Calculated properties

crystal & case & functional & remark & 0 K thermochemical threshold energy [eV] \\
\hline
the gas-phase dissociative electron attachment e⁻ + Ge(hmds)(OH) → Ge(hmds) + OH⁻ & hmds: bis(trimethylsilyl)amido & ωB97M-V//ωB97X-D3(BJ) & not checked against measurements & 2.67 \\
e + WCl4(NH2) → NH2 + WCl4+ + 2e (dissociative ionization, gas phase) & - & CCSD(T)//ωB97X-D3(BJ) & not checked against measurements & 11.28 \\